MgZn6O7 (space group R3m) by PET-OMat-S (machine-learned potential) → lowest Γ-point phonon frequency excluding acoustic modes (imaginary reported as negative) 43.65 1/cm, direction-averaged lattice contribution to the thermal conductivity at room temperature 30.85 W/m-K, phonon thermal conductivity perpendicular to the c-axis at room temperature 32.48 W/m-K, c-axis lattice thermal conductivity at room temperature 27.58 W/m-K, average κ_L at room temperature (isotopically pure) 33.28 W/m-K
PtS (space group P42/mmc), -1.5% uniaxial strain along [100] by rev-vdW-DF2 → lowest Γ-point phonon frequency excluding acoustic modes (imaginary reported as negative) 103.4 1/cm
Pb2BO3Br (space group P321) by PET-OMAD-S (machine-learned potential) → lowest Γ-point phonon frequency excluding acoustic modes (imaginary reported as negative) 59.07 1/cm, direction-averaged lattice contribution to the thermal conductivity at room temperature 0.564 W/m-K, phonon thermal conductivity perpendicular to the c-axis at room temperature 0.653 W/m-K, c-axis lattice thermal conductivity at room temperature 0.385 W/m-K, average κ_L at room temperature (isotopically pure) 0.565 W/m-K
Be2CdZn2Te5 (space group I-4m2) by DFT (r2SCAN) → lowest Γ-point phonon frequency excluding acoustic modes (imaginary reported as negative) 34.36 1/cm, average high-frequency dielectric constant 7.439, static refractive index n(0) averaged over directions 2.728
tetragonal RbF2 (space group I4/mmm), +1% uniaxial strain along [100] by AM05 → lowest Γ-point phonon frequency excluding acoustic modes (imaginary reported as negative) 75.37 1/cm
trigonal RbCaSbI6 (space group P312) by PET-OMAD-S (machine-learned potential) → lowest Γ-point phonon frequency excluding acoustic modes (imaginary reported as negative) 10.36 1/cm
hexagonal Zr3Sn (space group P6_3/mmc) by PET-OMAD-S (machine-learned potential) → lowest Γ-point phonon frequency excluding acoustic modes (imaginary reported as negative) 69.86 1/cm
PtGe2 (space group Fm-3m) by HSE03 → lowest Γ-point phonon frequency excluding acoustic modes (imaginary reported as negative) 164.8 1/cm